Computed values

DD-RSH-CAM run on SrO₂ (strontium peroxide) [No. 15], external pressure of 10 GPa finished: calculated band gap Eg = 6.5 eV
HSE12+SOC run on LaPdZnGa2 [I-4m2] finished: DOS near EF (about ±0.2 eV) = 0.453 states/eV per atom
PBEsol run on Ba₃BeN₂S [No. 123] finished: enthalpy of formation = -1.0 eV atom⁻¹
HSE06 run on Ba₂Ca₄GeSi₃Sr₂ [No. 107] (remark: doubtful) finished: conduction-band effective mass = 0.31 m_0